DFT results

hydrogen interstitial near the heterointerface of an amorphous La2O3 film on amorphous SiO2, d = 2.8 Å from interface 1 into a-La2O3, first shell: 1 La / 1 O (charge +1), 4 La (charge -1) by HSE06 (remark: one site in one model; a metastable level; the H stays a proton, with its electrons on the stack's own atoms; not converged with the cell's size; its depth differs with its charge; this method missed its lab check) => (0/-1) charge transition level above the VBM of amorphous La2O3 2.34 eV, separation between the amorphous La2O3 conduction-band edge and the 0/-1 trap level, E_C − E_t 2.38 eV, (0/-1) charge transition level above the VBM of amorphous SiO2 4.44 eV, separation between the amorphous SiO2 conduction-band edge and the 0/-1 trap level, E_C − E_t 3.03 eV
Nb at an Ni site in a-Ni55W45, arithmetic mean over sites by PBEsol on r²SCAN geometries (remark: not checked against measurements; a learned potential made the glass; only 2 sites gave a value; sites were chosen for an easy hop of the host's atom) => defect-pair binding energy with a neighbouring V_Ni (positive: attractive, negative: repulsive) 0.17 eV
α-cristobalite SiO2(101) surface with 4.9 single silanol groups per nm², band of the Si-O stretch of OH bonded to Si (mixed with the motion of the slab's own bonds; bend of OH bonded to Si; 5 modes per cell) at the reacting site before the step Ta-O-H* + HfCl4 → Ta-O-HfCl3* + HCl (earlier: TaCl5 binds at O-H and loses Cl as HCl, then H2O replaces the grafted group's Cl with OH, releasing HCl (four times)), in-plane cell area of 1.6 nm² by r²SCAN+rVV10 (remark: such values missed their lab check in r2SCAN+rVV10) => harmonic wavenumber of the lowest mode in the band 894 cm^-1, ω_harm (highest mode of the band) 978 cm^-1, harmonic vibrational frequency for an electric field normal to the surface 938 cm^-1, ν̃_harm for in-plane polarised light 950 cm^-1
rutile TiO2, gold substituting for titanium, total magnetization (μB): 0 for q = +1, 1 for q = 0 by HSE06 (remark: one charge is never the lowest (negative U); depends on the cell's size; a lower state was found; such values missed their lab check) => Franck–Condon energy E_FC in final charge state +1, from the ground-state geometry of initial charge state 0 1.07 eV, HR factor, q = +1, starting at the q = 0 geometry 21, ħΩ (charge +1, +1/0 configuration coordinate) 44 meV, Franck–Condon energy E_FC in final charge state 0, from the ground-state geometry of initial charge state +1 1.07 eV, HR factor, q = 0, starting at the q = +1 geometry 22, ħΩ (charge 0, +1/0 configuration coordinate) 43 meV
Hf [P63/mmc, No. 194], (0001)[2-1-10] shear loading, all other σ_ij = 0 by r2SCAN => shear-induced dilatation at 1.4% shear strain 0.0 %, shear-induced dilatation at 3.5% shear strain 0.0 %, shear-induced dilatation at 7% shear strain 0.0 %, shear-induced dilatation at 10.5% shear strain -0.1 %, shear-induced dilatation at 14% shear strain -0.2 %, shear-induced dilatation at 17.5% shear strain -0.3 %
InAlP2 [P-4m2], Pt on In's site by r2SCAN (remark: this charge state isn't settled) => shortest Pt–P bond length, q = -1 2.38 Å, platinum displacement from the lattice site in the -1 charge state 0.02 Å
gaseous InH2F by ωB97X-D3(BJ) => net dipole moment 3.07 D
monoclinic HfO2 [P21/c], C on O's site next to La on Hf's site, on the O site with 3 Hf neighbours at a mean 2.08 Å, net spin 1 μB at charge +2 and 2 μB at charge +1, in a metastable form at charge +1 by HSE06 (remark: it has rearranged away from the named sites; one charge is never the lowest (negative U); such values missed their lab check) => luminescence band width at 0 K for capture of an electron by the defect with charge +2 0.49 eV
alpha-quartz GeO2 [P3121, No. 152], pair made of fluorine substituting for oxygen and silicon substituting for germanium, charge +1, C1 symmetry, local vibrational mode: the 4th highest of 9, in a phonon gap by r2SCAN => angle between the c axis and the displacement of the defect Si atom 36 degrees
Al1 Os1 [Pm-3m, No. 221], gallium diffusion via vacancies, substitutional on the Os site, paired with V_Os by r2SCAN (remark: not checked against measurements; an upper bound; activation energies built on it missed their lab check) => barrier to long-range 3D migration 3.12 eV, highest transition-state energy among the impurity hops, referenced to the ground-state impurity–vacancy complex 2.45 eV
amorphous-phase Ga2O3, O atom (bonded to 3 Ga; 3.53 Å from the defect) at interstitial H (charge +1; as a hydroxyl; nearest metals Ga at 2.3 Å, Ga at 2.3 Å, Ga at 2.5 Å, Ga at 2.5 Å and Ga at 3.1 Å) by HSE06 on r²SCAN geometries (remark: such values missed their lab check; a learned potential made the glass) => electric quadrupole coupling constant C_Q of the O-17 nucleus 5.03 MHz
Al/Al(111), single adatom at a B-type step with alternating Al and Ge edge atoms by transition-state theory on r²SCAN+rVV10 (remark: this method missed its lab check on barriers; the adatom is metastable, as it's lower once it enters or rearranges the surface; the added element's arrangement is assumed; only a scale, as the barrier is under 3 kT) => jump rate per path over the step edge to the lower terrace at 100 °C 1.6e+11 s⁻¹, jump rate per path over the step edge to the lower terrace at 250 °C 3.6e+11 s⁻¹, jump rate per path over the step edge to the lower terrace at 400 °C 5.7e+11 s⁻¹
the reaction Mo((CH3)3CNH2)((CH3)3CN)(NH)* → Mo((CH3)3CN)(NH)* + (CH3)3CNH2* on Mo/N-terminated β-Mo2N(001) by RPBE//rev-vdW-DF2 (remark: this method puts whole depositions too far uphill; the program warned about an electronic state) => Δ_rE for separately adsorbed species -0.52 eV
Be and Ge co-doped wurtzite AlN (12.5% and 12.5% of cation sites, respectively), stress-free, single Al36Be6Ge6N48 special quasirandom structure, collective polarization reversal through the hexagonal-BN-like intermediate by r2SCAN (remark: the same calculation in r2SCAN+rVV10 missed its lab check; real films switch at far lower fields) => intrinsic coercive field from max. dE/dP along the path, forward switching 33.9 MV/cm, intrinsic coercive field from max. dE/dP along the path, backward switching 33.3 MV/cm
bare monoclinic ZrO2(-111), surface Zr atom (bonded to 6 O and H; 0.9 Å below the adsorbate-free surface's top heavy atom) beside intact adsorbed SiH3(NiPr2), coverage 0.75 per nm² by HSE06 ΔSCF on r²SCAN+rVV10 geometries (remark: its lab check passed, but had no case like this; its calibration, in a metal, may not carry over; less sure for a transition metal in a compound) => Zr 3d5/2 BE (vs. E_vac of the adsorbate-free surface, one-point calibration to experiment) 186.34 eV
reaction CH3C* → CH3* + C* on Al-terminated D023-ZrAl3(110) by optB88-vdW//rev-vdW-DF2 (remark: the same calculation in rev-vdW-DF2 missed its lab check) => activation energy from the adsorbed reactant 1.33 eV
zinc blende SiC, magnesium substituting for silicon, total magnetization (μB): 3 for q = +1, 2 for q = 0 by DD-r²SCAN (remark: such values missed their lab check) => vertical emission energy for radiative capture of an electron by the defect in charge state +1 1.62 eV, E_abs for electron photoemission to the conduction band from q = 0 (vertical) 2.33 eV, vertical photoluminescence energy for hole capture at charge 0 0.27 eV, vertical absorption energy for exciting a valence band electron to the defect at charge +1 0.98 eV
Co [Fm-3m, No. 225], Br at a vacancy trap site, ferromagnetic, equilibrium vacancy concentration, HBr and H2 at 1 bar each, assuming no compound formation by r²SCAN on rescaled RPBE geometries (remark: not checked against measurements; this functional tends to overestimate metals' moments) => common logarithm of the equilibrium Br-to-host atom ratio in solid solution at 100 °C -59.8, common logarithm of the equilibrium Br-to-host atom ratio in solid solution at 400 °C -35.1, common logarithm of the equilibrium Br-to-host atom ratio in solid solution at 800 °C -23.5
gaseous CrO2(OH)(OtBu), name: (tert-butoxo)(hydroxo)dioxochromium by B2GP-PLYP-D3(BJ)//ωB97X-D3(BJ) (remark: not checked against measurements; the double hybrid and the other functionals disagree; spin-contaminated; the ion is at best metastable) => adiabatic IE 12.78 eV
clean (0001) surface of ruthenium, band of the antisymmetric B-Cl stretch of Cl bonded to B and Ru (mixed with the Ru-B stretch of B bonded to two Cl and three Ru; one mode per cell) at the reacting site after the step BCl3 → BCl2* + Cl*, in-plane cell area of 1.0 nm² by PBEsol (remark: not checked against measurements; the product may have lower forms) => per-cell infrared absorption intensity for light polarized normal to the surface 0.1 km/mol
amorphous oxide with a metal composition of In:Ga:Zn = 1:3:6, Ga atom (bonded to 5 O; 3.55 Å from the defect) at interstitial H (charge -1; as H on metal; nearest metals Zn at 1.6 Å, In at 2.2 Å, Zn at 2.6 Å, Ga at 2.7 Å and Ga at 3.1 Å) by r2SCAN (remark: not checked against measurements; a learned potential made the glass; usually not the lowest form at this charge; includes a lasting rearrangement of the glass; without the cell's charged background, about 0.2 eV higher per unit of positive charge; with the core hole its sign may differ) => initial-state Ga 1s core-level shift (CLS) from the mean Ga binding energy in the defect-free film -0.04 eV, initial-state Ga 1s core-level binding energy shift relative to the same atom in the defect-free structure 0.03 eV
interstitial Si near the interface of HfO2/SiO2 on Si(001), 0.4 Å into the amorphous SiO2 from interface 2, the first interface of SiO2 with HfO2, bonded to 3 O + 1 Si at charge +2, bonded to 3 O + 1 Si at charge 0 by HSE06 (remark: one site in one model) => total spin magnetisation in charge state +2 0.00 Bohr magnetons, minimum bond length at the Si atom (Si–O bond), charge state +2 1.611 Å, intrinsic atomic orbital (IAO) partial charge of Si in charge state +2 1.41 e
(100)-oriented Si0.5Ge0.5 with a bare surface (tilted dimers, p(2×2) superstructure), N atom (bonded to 2 H and C, and to Si of the surface) of intact adsorbed aniline, coverage = 0.82/nm2 by r²SCAN on r²SCAN+rVV10 geometries (remark: one random arrangement of the alloy) => atoms-in-molecules (AIM) charge on N in the ground state -1.41 e, Bader charge on core-ionised N, counting the hole's positive charge -1.37 e, screening electrons gained by the adsorbate with the core hole (Bader count, which overstates charge transfer) 0.23
amorphous oxide with a metal composition of In:Ga:Zn = 1:3:2, O atom (neighbours Ga at 1.82 Å (which has 4 O), Zn at 2.04 Å (4 O), In at 2.07 Å (5 O)), quenched structure 7, no defects, broadening of 1 eV, energy axis shifted so the ZnO peak matches experiment by LAK with a full core hole on r²SCAN geometries (remark: not checked against measurements; a learned potential made the glass) => absolute height of the 1st of 4 peaks in the oxygen K-edge absorption spectrum 0.78 Mb, O K-edge absorption cross section at the 2nd of 4 peaks 0.85 Mb, O K-edge NEXAFS cross section at the 3rd of 4 maxima 0.70 Mb, O K-edge absorption cross section at the 4th of 4 peaks 0.40 Mb
amorphous-phase In2O3, O atom (bonded to 4 In; 3.74 Å from the defect) at interstitial H (charge +1; as a hydroxyl; nearest metals In at 2.6 Å, In at 2.6 Å, In at 2.6 Å, In at 2.7 Å and In at 2.8 Å) by r2SCAN (remark: such values missed their lab check; a learned potential made the glass) => electric quadrupole coupling constant C_Q of the O-17 nucleus 1.50 MHz, electric field gradient asymmetry parameter 0.45
In substituting for one Ti atom at a depth of 5.1 Å in Si/Ti-terminated TiSi(210), b < c < a setting by BEEF-vdW on rescaled rev-vdW-DF2 geometries (remark: the same calculation in rev-vdW-DF2 missed its lab check on pure metals) => ΔE_sub (In from InH3(g) − 3/2 H2(g), Ti to Ti(s)) 2.14 eV
exchange reaction TiH2Cl2(g) + SiH4(g) → TiH3Cl(g) + SiH3Cl(g) by ωB97X-D3(BJ) => distance between the Ti and Cl atoms of the reacting bond in the first reactant 2.16 Å, Mayer bond index for the Ti-Cl bond that reacts in the first reactant 1.14, Hirshfeld atomic charge on titanium in reactant 1 0.48 e, r(Si-H) for the reacting bond of reactant 2 1.48 Å, MBO(Si–H) for the reacting bond in the second reactant 0.96, silicon partial charge in reactant 2 (Hirshfeld scheme) 0.29 e
amorphous oxide with a metal composition of In:Ga:Zn = 1:4:1, Ga atom (bonded to 4 O; 3.74 Å from the defect) at an O vacancy (charge 0; the missing O was bonded to 1 In, 1 Ga and 1 Zn; nearest metals Ga at 1.5 Å, In at 1.6 Å, Zn at 2.2 Å, Ga at 3.3 Å and Ga at 3.6 Å) by LAK on r²SCAN geometries (remark: such values missed their lab check; a learned potential made the glass) => ⁷¹Ga C_Q 15.8 MHz
Y2O3 bulk phase [Ia-3], etch reaction 1/2 Y2O3(s) + 3 HCl(g) + 2 THF(g) → YCl3(THF)2(g) + 1.5 H2O(g) by r²SCAN+rVV10 => ΔE_overall per atom removed -1.62 eV
TiO2 (α-PbO2 prototype, 16 f.u.) with 1 Sc-for-Ti and 1 V-for-Ti substitutions, most stable arrangement identified, cell fully relaxed at 0 GPa by r²SCAN+rVV10 (remark: this method missed its lab check; these methods wrongly put other TiO2 phases below rutile; the α-PbO2-type cell's phonons weren't tested) => relative energy (rutile = 0) -30.9 meV per formula unit
clean (110) surface of molybdenum, C atom (in C6H5S; bonded to H and 2 C, and to Mo of the surface; C-C 1.43 to 1.44 Å, C-surface Mo 2.55 Å; one of 2 alike) of reacted PhSH (split into C6H5S (on Mo) and H (on Mo)), coverage = 0.89/nm2 by RPBE ΔSCF on r²SCAN+rVV10 geometries (remark: not checked against measurements; other products may be lower) => core-level C 1s binding-energy shift (relative to C bonded to H and 2 C in gaseous PhSH, C-C 1.39 to 1.40 Å, after adding the adsorbate-free surface's work function) -1.07 eV
a free-standing (101) film of 6 cation layers cut from anatase (I41/amd) TiO2, 2×1 cell, bare, doped with 2 Al for Ti and 1 O vacancy per 39 Å² cell, dopants in the middle layers by r²SCAN+rVV10 (remark: not checked against measurements) => average ECN of Al 4.9, ⟨d_bond⟩ of Al 1.822 Å, average Bader charge on the aluminum atoms 2.50 e, closest Al···Al contact distance 3.37 Å, minimum distance between Al and the oxygen vacancy 2.11 Å, mean per-bond change in bond vector at large distances from the dopants 0.02 Å